Calculated properties

compound  symmetry  theory  result
monoclinic As3 H2 Na1 O12 Zn3  #15  r²SCAN+SOC  valence-band spin splitting 0.00 meV; valence-band spin-splitting constant 0.00 eV Å; spin-orbit-induced spin splitting in the conduction band 0.00 meV; conduction band spin splitting parameter α_c 0.00 eV Å
C4H6N6O3  C2/c  r²SCAN+SOC  valence-band spin splitting 0.00 meV; valence-band spin-splitting constant 0.00 eV Å; spin-orbit-induced spin splitting in the conduction band 0.00 meV; conduction band spin splitting parameter α_c 0.00 eV Å
tetragonal Al1 O4 Rb2 Tl1  #82  r²SCAN+SOC  valence-band spin splitting 24 meV; spin-orbit-induced spin splitting in the conduction band 0.00 meV
Na₂ZnAlF₇ weberite  -  r²SCAN+SOC  valence-band spin splitting 0.00 meV; valence-band spin-splitting constant 0.00 eV Å; spin-orbit-induced spin splitting in the conduction band 0.00 meV; conduction band spin splitting parameter α_c 0.00 eV Å
orthorhombic K1 O8 Sb1 V2  #62  r²SCAN+SOC  valence-band spin splitting 0.00 meV; valence-band spin-splitting constant 0.00 eV Å; spin-orbit-induced spin splitting in the conduction band 0.00 meV; conduction band spin splitting parameter α_c 0.00 eV Å
orthorhombic F1 N1 Si1  #31  r²SCAN+SOC  valence-band spin splitting 0.00 meV; spin-orbit-induced spin splitting in the conduction band 0.00 meV
6H-lead iodide  -  r²SCAN+SOC  valence-band spin splitting 0.00 meV; spin-orbit-induced spin splitting in the conduction band 0.00 meV; conduction band spin splitting parameter α_c 0.05 eV Å
trigonal scandium(III) telluride  #163  r²SCAN+SOC  valence-band spin splitting 0.00 meV; valence-band spin-splitting constant 0.00 eV Å; spin-orbit-induced spin splitting in the conduction band 0.00 meV; conduction band spin splitting parameter α_c 0.00 eV Å
monoclinic N6 Na3 Nb1 Ta2  #12  r²SCAN+SOC  valence-band spin splitting 0.00 meV; valence-band spin-splitting constant 0.00 eV Å; spin-orbit-induced spin splitting in the conduction band 0.00 meV; conduction band spin splitting parameter α_c 0.00 eV Å
rhombohedral In6 Mo1 O12  #148  r²SCAN+SOC  valence-band spin splitting 0.00 meV; valence-band spin-splitting constant 0.00 eV Å; spin-orbit-induced spin splitting in the conduction band 0.00 meV; conduction band spin splitting parameter α_c 0.00 eV Å
monoclinic potassium hexabromostannate  -  r²SCAN+SOC  valence-band spin splitting 0.00 meV; valence-band spin-splitting constant 0.00 eV Å; spin-orbit-induced spin splitting in the conduction band 0.00 meV; conduction band spin splitting parameter α_c 0.00 eV Å
triclinic C₁₆H₁₅NO₈  #2  r²SCAN+SOC  valence-band spin splitting 0.00 meV; valence-band spin-splitting constant 0.00 eV Å; spin-orbit-induced spin splitting in the conduction band 0.00 meV; conduction band spin splitting parameter α_c 0.00 eV Å
monoclinic Cl1 I2 Y1  #12  r²SCAN+SOC  valence-band spin splitting 0.00 meV; valence-band spin-splitting constant 0.00 eV Å; spin-orbit-induced spin splitting in the conduction band 0.00 meV; conduction band spin splitting parameter α_c 0.00 eV Å
triclinic C₁₃H₁₅ClN₂O₄  #2  r²SCAN+SOC  valence-band spin splitting 0.00 meV; valence-band spin-splitting constant 0.00 eV Å; spin-orbit-induced spin splitting in the conduction band 0.00 meV; conduction band spin splitting parameter α_c 0.00 eV Å
rhombohedral I1 Ra2 Sb1  #166  r²SCAN+SOC  valence-band spin splitting 0.00 meV; valence-band spin-splitting constant 0.00 eV Å; spin-orbit-induced spin splitting in the conduction band 0.00 meV; conduction band spin splitting parameter α_c 0.00 eV Å
triclinic C₆H₁₂O₆  #2  r²SCAN+SOC  valence-band spin splitting 0.00 meV; valence-band spin-splitting constant 0.00 eV Å; spin-orbit-induced spin splitting in the conduction band 0.00 meV; conduction band spin splitting parameter α_c 0.00 eV Å